Computed values

With r²SCAN, we obtain for RbMgCrF₆ [P312, no. 149] a lowest zone-center optical phonon frequency (negative if imaginary) of 81.06 1/cm.
Calculations on InAl2 [P-3m1] (-3% biaxial strain in the (0001) plane, other dimensions held) with PET-MAD-S 1.6 (machine-learned potential) yield a lowest zone-center optical phonon frequency (negative if imaginary) of 63.51 1/cm.
Calculations on ZrSiSe [P4/nmm, no. 129] with PET-OMAD-S (machine-learned potential) yield a lowest zone-center optical phonon frequency (negative if imaginary) of 109.1 1/cm.
With r²SCAN, we obtain for NiPd₂Fe [P4/mmm, no. 123] a lowest zone-center optical phonon frequency (negative if imaginary) of 131.9 1/cm.
Calculations on Hg₂ZnS₂Se [I4mm, no. 107] with GGA-PBEsol yield a lowest zone-center optical phonon frequency (negative if imaginary) of -116.9 1/cm, a reflectance R at λ = 589 nm of 36.85 %, an index of refraction at 589 nm of 3.875, an index of refraction at 193 nm of 1.130 and an extinction coefficient at 193 nm of 1.743.
Calculations on Cs2Li4WO6 [P-3m1] with PET-OMat-S (machine-learned potential) yield a lowest zone-center optical phonon frequency (negative if imaginary) of -92.51 1/cm.
With HSE, we obtain for ZrRuCoAl [F4̄3m, no. 216] (remark: doubtful: the cell isn't fully relaxed) a lowest zone-center optical phonon frequency (negative if imaginary) of 238.0 1/cm.
Calculations on LaYAl₂ [P4/mmm, no. 123] with PET-OMat-S (machine-learned potential) yield a lowest zone-center optical phonon frequency (negative if imaginary) of 92.65 1/cm.
With PET-MAD-S 1.6+D3(BJ) (machine-learned potential), we obtain for Cs2SnF6 [Fm-3m] a lowest zone-center optical phonon frequency (negative if imaginary) of 71.39 1/cm.
With MACE-MPA-0 (machine-learned potential), we obtain for tetragonal CaTiO₃ [I4/mcm, no. 140] (uniaxial [110] strain of +0.75%) a lowest zone-center optical phonon frequency (negative if imaginary) of -126.7 1/cm.
Calculations on Cs₅CoSO₂ [P4/mmm, no. 123] with PET-OMat-S (machine-learned potential) yield a lowest zone-center optical phonon frequency (negative if imaginary) of -130.5 1/cm.
Calculations on V₃Mo₃Ge₂ [Pmm2, no. 25] with MACE-MPA-0 (machine-learned potential) yield a lowest zone-center optical phonon frequency (negative if imaginary) of 82.82 1/cm.
Calculations on HgZnSSe [R3m, no. 160] ((0001) in-plane biaxial strain of +3%, no out-of-plane cell relaxation) with GGA-PBEsol yield a lowest zone-center optical phonon frequency (negative if imaginary) of 36.93 1/cm.
Calculations on Na3Ca3Sb2Bi [P-62m] with GGA-PBEsol yield a lowest zone-center optical phonon frequency (negative if imaginary) of 63.58 1/cm.
Calculations on CaN₆ [P2₁/m, no. 11] with r²SCAN yield a lowest zone-center optical phonon frequency (negative if imaginary) of 63.71 1/cm.
With MACE-MPA-0+D3(BJ) (machine-learned potential), we obtain for SrAg₂SiS₃Se [P1, no. 1] a lowest zone-center optical phonon frequency (negative if imaginary) of 36.33 1/cm.